DFT results

Task: estimate the r2SCAN+rVV10 result for Pm-3m ZrIr<sub>3</sub>(111) grown on R-3m Ba<sub>3</sub>V<sub>2</sub>O<sub>8</sub>(0001).
Answer: shortest distance across 2.18 Å and interface dipole 3.49 eV

Task: estimate the DFT (r2SCAN) result for a-HfO<sub>2</sub> with a crystalline Rh<sub>3</sub>Pb overlayer (remark: a learned potential made the glass; this method failed its lab check).
Answer: effective work function 4.665 eV